With r²SCAN, we obtain for V_Zr (q = 0) (site 3 of 3) in monoclinic Zr3Nb4N7 [Cm] (relative to the pure elements, supercell of 42 atoms) a defect formation energy of 1.85 eV.
With HSE06, we obtain for Ba_i (q = 0) in trigonal BaGaAl [P3m1] (relative to the pure elements, supercell of 54 atoms) (remark: doubtful: it includes the strain energy of another functional's geometry) a defect formation energy of 2.10 eV.
With PET-OMat-S (machine-learned potential), we obtain for a neutral Al interstitial in In3Al5P8 [R3m] (48-atom cell, from the pure elements) a defect formation energy of 2.47 eV.
Calculations on Co_Pt (q = 0) in trigonal Fe2Co2PtNi [P3m1] (relative to the pure elements, supercell of 36 atoms) with r²SCAN+rVV10 yield a defect formation energy of 0.46 eV.
With SevenNet-l3i5 (machine-learned potential), we obtain for V_H (q = 0) in tetragonal RbK2H2F [I4/mmm] (relative to the pure elements, supercell of 30 atoms) a defect formation energy of 0.15 eV.
Calculations on a neutral Nb-on-Al antisite in YNb2Al4 [I4/mmm] (28-atom cell, from the pure elements) with optB88-vdW (remark: doubtful: it includes the strain energy of another functional's geometry) yield a defect formation energy of 1.41 eV.
With r²SCAN, we obtain for V_Se (q = 0) (next to 2 Cd and 2 Zn) in orthorhombic Cd3ZnSSe3 [Amm2] (relative to the pure elements, supercell of 32 atoms) a defect formation energy of 3.37 eV.
With PBEsol, we obtain for Pd_In (q = 0) in tetragonal MnPd6In [P4/mmm] (relative to the pure elements, supercell of 32 atoms) a defect formation energy of 1.82 eV.
With optB88-vdW, we obtain for a neutral Si-on-Pd antisite in Ca2Pd2Si [Fdd2] (30-atom cell, from the pure elements) (remark: doubtful: it includes the strain energy of another functional's geometry) a defect formation energy of 1.15 eV.
With PET-OMat-S+D3(BJ) (machine-learned potential), we obtain for V_Si (q = 0) (4-fold site) in orthorhombic SnGe2Si3N8 [Imm2] (relative to the pure elements, supercell of 28 atoms) (remark: doubtful: the cell, or its vacuum, may be too small for this result) a defect formation energy of 8.34 eV.
With optPBE-vdW, we obtain for V_Bi (q = 0) in monoclinic Sr2HgPBi [P2_1/m] (relative to the pure elements, supercell of 30 atoms) (remark: doubtful: it includes the strain energy of another functional's geometry) a defect formation energy of 1.27 eV.
Calculations on V_Hf (q = 0) in cubic ScHfPtPd [F-43m] (relative to the pure elements, supercell of 32 atoms) with SevenNet-0 (machine-learned potential) yield a defect formation energy of 0.93 eV.
Calculations on V_S (q = 0) (site 1 of 2) in trigonal Hf3S5Te [P31m] (relative to the pure elements, supercell of 27 atoms) with HSE06+D3(BJ) (remark: doubtful: it includes the strain energy of another functional's geometry) yield a defect formation energy of 4.90 eV.
Calculations on a neutral Ba interstitial in BaPt2Ga2 [I4/mmm] (25-atom cell, from the pure elements) with r²SCAN (remark: doubtful: the cell, or its vacuum, may be too small for this result) yield a defect formation energy of 2.08 eV.
Calculations on In_Al (q = 0) in triclinic In2AlBSb4 [P1] (relative to the pure elements, supercell of 32 atoms) with N12 (remark: doubtful: it includes the strain energy of another functional's geometry) yield a defect formation energy of -0.26 eV.
With MACE-MPA-0 (machine-learned potential), we obtain for As_Co (q = 0) in tetragonal LaCoAs2 [P4/nmm] (relative to the pure elements, supercell of 32 atoms) a defect formation energy of 2.00 eV.
Calculations on Pd_V (q = 0) in hexagonal V3Pd4 [P6/mmm] (28-atom cell, Pd-rich growth conditions) with SevenNet-0 (machine-learned potential) yield a defect formation energy of -0.34 eV.
Calculations on O_i (q = 0) in monoclinic Cd3Zn5S2Te6 [Cm] (relative to the pure elements, supercell of 32 atoms) with MACE-MPA-0 (machine-learned potential) yield a defect formation energy of -0.83 eV.
Calculations on Co_Ni (q = 0) in orthorhombic Rb2CoNi2S4 [Fmmm] (relative to the pure elements, supercell of 36 atoms) with HSE06 yield a defect formation energy of 0.21 eV.
With PBEsol, we obtain for a neutral N vacancy in Hf4NO [P-1] (36-atom cell, from the pure elements) a defect formation energy of 3.83 eV.
With r²SCAN+D4, we obtain for Cd_Sr (q = 0) in orthorhombic Sr2CdO3 [Immm] (relative to the pure elements, supercell of 30 atoms) a defect formation energy of 3.50 eV.
With optB86b-vdW, we obtain for V_Te (q = 0) (site 7 of 8) in triclinic MgCd6HgTe8 [P1] (relative to the pure elements, supercell of 32 atoms) (remark: doubtful: it includes the strain energy of another functional's geometry) a defect formation energy of 2.44 eV.
With r²SCAN+SOC, we obtain for a neutral Ru vacancy (site 3 of 3) in Ru7IrSi8 [Fmmm] (32-atom cell, from the pure elements) (remark: doubtful: it includes the strain energy of another functional's geometry) a defect formation energy of 1.61 eV.
Calculations on Zr_Co (q = 0) in orthorhombic Zr4CoCu3 [Pmm2] (relative to the pure elements, supercell of 32 atoms) with LDA (remark: doubtful: it includes the strain energy of another functional's geometry) yield a defect formation energy of 1.14 eV.